Simulation summary

r2SCAN run on monoclinic TiRb2F8 (C2/m, monoclinic) finished: E_form = -2.86 eV per atom
r2SCAN run on orthorhombic LaCaGe2 (Amm2, orthorhombic) finished: ε″ (interband, 0.5 eV) = 21, ε″ (interband, 0.75 eV) = 21, ε″ (interband, 1 eV) = 26, ε″ (interband, 1.25 eV) = 17, ε″ (interband, 1.5 eV) = 9.4, ε″ (interband, 2 eV) = 14